DFT results

GeSi5N8 [Pm], -0.75% biaxial strain in the (001) plane by AM05 => theoretical minimum direct band gap 4.112 eV